An O atom (bonded to 2 In and 1 Zn; 3.07 Å from the defect) at an O vacancy (charge 0; the missing O was bonded to 3 In; nearest metals In at 1.6 Å, In at 1.9 Å, In at 2.1 Å, In at 3.6 Å and In at 3.6 Å) in amorphous InZnO_x (In/Zn = 5/1) was studied in r2SCAN (remark: not checked against measurements; a learned potential made the glass; with the core hole its sign may differ), where its O 1s XPS binding energy shift (initial-state approximation) referenced to the mean of all O sites in the defect-free film equals -0.31 eV and its defect-induced initial-state shift in the O 1s binding energy of the same atom equals 0.15 eV.
Within RPBE on r²SCAN geometries, Ca migration by the vacancy mechanism in OsAl (Pm-3m) (on Al's site, paired with a vacancy of Al) (remark: the same calculation in r2SCAN missed its lab check; an upper bound) is found to have an activation energy for diffusion with a frozen-in vacancy concentration of 3.35 eV.